As2S2Se, Zn-on-As substitution (ZnAs) (site 2 of 2) in a sheet, 1 of 8 replaced; HSE06; E_vac − E_CBM 5.43 eV
CaBi [P4/mmm], neutral Bi vacancy (VBi), 32-atom host supercell; r²SCAN; average outward breathing displacement of the defect's nearest neighbours -0.067 angstrom; greatest distance moved by any host atom 0.325 angstrom
Sc4Zr5 [I4/mmm], (101) surface, 8.1 Å film; LDA; mean density of states in a window of roughly ±0.2 eV centred on EF 1.474 states/eV per atom
Ga8N7P [Cm], neutral N vacancy (VN) (site 5 of 5), 32-atom cell, μi = μi(pure element); r²SCAN; E_f 3.64 eV